DFT results

r2SCAN gives Li$_{3}$Ti$_{3}$SbTe$_{4}$ (R3m, No. 160) a net magnetic moment μ of 0.00 Bohr magnetons per atom. r²SCAN+rVV10 gives C15 HfCr$_{2}$ a net magnetic moment μ of 0.00 Bohr magnetons per atom. r²SCAN+U+rVV10 predicts that Ni$_{2}$SnO$_{5}$ (nickel tin oxide) (P$\bar{1}$, No. 2) (remark: the magnetic order is undecided) has a net magnetic moment μ of 0.38 Bohr magnetons per atom. r2SCAN gives B$_{26}$P$_{3}$ (P$\bar{1}$, No. 2) a net magnetic moment μ of 0.00 Bohr magnetons per atom. r²SCAN+rVV10 predicts that Ta3SiBi2 (C2/m) has a net magnetic moment μ of 0.00 Bohr magnetons per atom. r²SCAN+U predicts that Cr$_{2}$TcO$_{6}$ (chromium technetium oxide) (P4$_{2}$/mnm, No. 136) has a net magnetic moment μ of 0.78 Bohr magnetons per atom. r2SCAN gives Sc$_{3}$GaO$_{4}$ (scandium gallium oxide) (P$\bar{3}$m1, No. 164) a net magnetic moment μ of 0.00 Bohr magnetons per atom. r²SCAN+rVV10 predicts that Al<sub>3</sub>BiO<sub>6</sub> (R-3, rhombohedral) has a net magnetic moment μ of 0.00 Bohr magnetons per atom.